Compound, Symmetry, Theory, VB1–VB2 splitting [eV]
SrHoInCl6, P-31c, r2SCAN+rVV10, 0.33
RuAsP, P2/m, r²SCAN, 0.40
Cd4SeS3, Pmn21, r2SCAN+rVV10, 0.00
Ra3Zr2S7, I4/mmm, r2SCAN+rVV10, 0.00
Ag2Hg7P8I6, C2/m, r2SCAN+rVV10, 0.27
C13H11NOS, P21, r2SCAN+rVV10, 0.00
C13H21Cl2FN2Pd, P-1, r2SCAN+rVV10, 0.05
Cs2HAsO4·2H2O, P21/c, r²SCAN, 0.00
Zn2YNaF8, I422, r²SCAN, 0.00
CaKBO3, C2/m, r²SCAN, 0.05
Au2TlRbSe2, Amm2, r2SCAN+rVV10, 1.06
TlGa2F9, P321, r²SCAN, 0.00
C10H10F2O6, P-1, r2SCAN+rVV10, 0.06
sodium aluminum molybdate, P-3m1, r²SCAN, 0.14
aluminum sulfide, C2/m, r²SCAN, 0.04
MgSrH4, Cmc21, r²SCAN, 1.00
CsDyS2O8, P-3, r²SCAN, 0.00
AlCdCsF6, Imma, r²SCAN, 0.36
Mg2Se3O8, C2/c, r²SCAN, 0.00
AgAcS2, P-421m, r2SCAN+rVV10, 0.38
antifluorite lithium telluride, -, r²SCAN, 0.00
InLaSr2Te4, P2/m, r2SCAN+rVV10, 1.33
C3H15Mo3N3S4, P-1, r2SCAN+rVV10, 0.00
RhPb2F7, P21/c, r²SCAN, 0.00
C5H8O3S2, P21/c, r2SCAN+rVV10, 0.00
CsH3PO3F, P21/c, r2SCAN+rVV10, 0.00
BaPdF5, P-1, r²SCAN, 0.12
NpK5O6, C2/m, r²SCAN, 0.01
Ga2Si2O7, C2/m, r²SCAN, 0.00
Ca6N3HCl2, P-3m1, r²SCAN, 0.00
Rb2KTlCl6, P21/c, r2SCAN+rVV10, 0.00
Sn2BaO3, Cmcm, r²SCAN, 0.62